Simulation summary

compound  case  theory  remark  result
SiI2CH2CHCH2 adsorbed on RhSi(011) (MnP type, b < a < c setting) with Si termination  -  RPBE//rev-vdW-DF2  the same calculation in rev-vdW-DF2 missed its lab check; some starts fell apart, so it may be short-lived  energy of formation from CH4(g), SiH4(g), HI(g) and H2(g) 1.31 eV
Ta(C2H4)F4(ads) on Al3Ta(110) with Al termination  -  r²SCAN+rVV10//rev-vdW-DF2  the same calculation in rev-vdW-DF2 missed its lab check; some starts fell apart, so it may be short-lived  reaction energy to form it from solid tantalum and gaseous CH4, HF and H2 -5.11 eV
O vacancy occupied by a single H atom in amorphous In-Ga-Zn-O (In:Ga:Zn = 1:1:2)  local environment 1 In + 2 Zn, mean of 3 sites, EF at the CB minimum, energy references ½O2 and ½H2  HSE06  a learned potential made the glass; not checked against measurements; some of its traps are shallow in r2SCAN, and may ionise in a larger cell  E_f (q = -1) 3.55 eV
SiH2OC(CH3)(CHC(CH3)(O)) adsorbed on Ru/Si-terminated CsCl-type RuSi(110)  -  RPBE//rev-vdW-DF2  the same calculation in rev-vdW-DF2 missed its lab check  energy of formation from CH4(g), H2O(g), SiH4(g) and H2(g) 5.95 eV
W(C2H5) adsorbate on W(110)  -  rev-vdW-DF2  this method missed its lab check  reaction energy of formation from solid tungsten, gaseous CH4 and gaseous H2 1.96 eV
adsorbed CHOH on Rh(111) with preadsorbed CO at 9.9 per nm²  supercell area of 1.01 nm²  optB88-vdW//rev-vdW-DF2  the same calculation in rev-vdW-DF2 missed its lab check on clean surfaces  formation energy referenced to gas-phase CH4, H2O and H2 1.33 eV; adsorption energy penalty vs. the clean surface (positive = weaker binding) 0.12 eV
Ir(CH2CHCH2) adsorbate on Ir(111)  -  r²SCAN+rVV10//rev-vdW-DF2  the same calculation in rev-vdW-DF2 missed its lab check  reaction energy of formation from solid iridium, gaseous CH4 and gaseous H2 3.06 eV
F interstitial in an amorphous In-Ga mixed oxide (In:Ga = 3:1 by moles of metal)  site occupied as fluoride at defect charge -1, F lying 2.02 Å from one Ga and 2.39 and 2.44 Å from two In cations, electron chemical potential at the CBM, ½F2 reference state  HISS  a learned potential made the glass; not checked against measurements; one site in one model  E_f (q = -1) -3.09 eV
CHCHCHCHCHCHCHCH adsorbate on Cu(111)  -  rev-vdW-DF2  this method missed its lab check  formation energy ΔEf with respect to gaseous CH4 and H2 9.91 eV
substitutional F on the O site in amorphous In-Ga-O (In:Ga = 1:1)  site: O, original coordination: 3 Ga (1.85, 1.88, 2.04 Å), Fermi level: CBM, reference states: ½F2 and ½O2  r2SCAN  a learned potential made the glass; not checked against measurements; one site in one model; includes a lasting rearrangement of the glass  E_f (q = +1) -0.92 eV
CH2C(CH)CH2 on O/Ru(0001) at an O precoverage of 12.6 atoms/nm²  supercell area of 1.59 nm²  r²SCAN+rVV10//rev-vdW-DF2  the same calculation in rev-vdW-DF2 missed its lab check on clean surfaces  formation energy ΔEf with respect to gaseous CH4 and H2 4.79 eV
interstitial H near the interface of amorphous ZrO2 on amorphous Al2O3  2.8 Å into the amorphous ZrO2 from interface 1, bonded to 1 O at charge +1, bonded to 2 Zr at charge -1, Fermi level at the VBM of amorphous ZrO2, against H2 molecules  HISS  one site in one model; its depth differs with its charge; not checked against measurements  E_f (q = +1) -4.13 eV